First-principles data

With PBE+D3(BJ), we obtain for ordered W0.75Mo0.25S0.25Se1.75 in P3m1, No. 156 an E_form of -0.63 eV/atom.

With GW (G0W0@PBE), we obtain for BTiN2Cl in I-4m2 (on the lattice of BZrN2Cl) a theoretical bandgap of 2.01 eV.